Simulation summary

Crystal & System & Functional & Proportion of C 2p character in the vertically ionised molecular orbital [%] & Proportion of H 1s character in the vertically ionised molecular orbital [%] & Proportion of Ti 3d character in the vertically ionised molecular orbital [%] & Proportion of Ti 4s character in the vertically ionised molecular orbital [%] & √⟨r²⟩ of the orbital emptied upon vertical ionization [angstrom] \\
\hline
gaseous TiH(iPr)3 & name: hydridotriisopropyltitanium & ωB97M-V//ωB97X-D3(BJ) & 64 & 18 & 8 & 6 & 2.3 \\